First-principles data

Ba3In2(PO4)4 in P21/c, No. 14
functional: HSE
calculated minimum direct energy gap: 5.89 eV
calculated band-gap energy (incl. SOC): 5.89 eV

C7H5BrN2 in P21/c
functional: r²SCAN+rVV10
main component Vzz of the EFG tensor at Br: 74.7 ×10²¹ V/m²
EFG asymmetry (Br): 0.08
modulus of the bromine nuclear quadrupole coupling e²Qq/h: 557 MHz
highest NQR transition frequency for Br: 279 MHz

Ti2Nb6Ru in C2/m, No. 12
functional: r²SCAN
hyperbolic spectral bandwidth Δ(ħω): 0.00 eV
average interband ε₂ between 800 and 2500 nm: 64

CsKWS4 in P21/m
functional: r²SCAN+rVV10 shifted to the HSE06 gap
direct absorption edge (α = 1 μm⁻¹): 2.93 eV
calculated absorption threshold measured from the band-gap energy: 0.04 eV
direct absorption edge (α = 10 μm⁻¹): 3.20 eV
optical absorption coefficient for vertical transitions at a wavelength of 589 nm: 0.00 per μm
ideal PCE at 0.5 μm absorber thickness (direct transitions only): 5.4 %

Ba6Ru3O14 in P3, No. 143, 99Ru Mössbauer spectrum
functional: r²SCAN
mean IS (vs. metallic Ru): 0.17 mm/s

Y2HfFe9 in R-3m, No. 166
functional: r²SCAN
mean atoms-in-molecules (AIM) basin volume for Y: 14.8 Å3
mean atoms-in-molecules (AIM) basin volume for Hf: 15.9 Å3
mean atoms-in-molecules (AIM) basin volume for Fe: 15.1 Å3

EuBr2 in P4/n, No. 85
functional: r²SCAN+rVV10
electron effective mass for density of states calculations: 0.50 m₀
effective density of states at the conduction band edge at 300 K: 9e+18 per cm³
gap to the next-higher conduction band in the same spin channel: 0.17 eV
separation between the spin-up and spin-down conduction band minima: 0.51 eV
m*_DOS,h: 36 m₀
valence-band effective DOS at 300 K: 5.5e+21 per cm³

Tl2AgCrS4 in C2/c, No. 15
functional: r²SCAN+rVV10
DOS at EF: 0.25 per eV per atom